compound & symmetry & case & functional & cell spin magnetic moment [μ_B] & largest single-site spin moment (m$_{max}$) [μ_B] \\
\hline
ordered Sc$_{0.5}$Al$_{0.5}$N & Pna2$_1$, #33 & neutral Al monovacancy (VAl), 32-atom cell & DFT (PBE) & 3 & 0.425 \\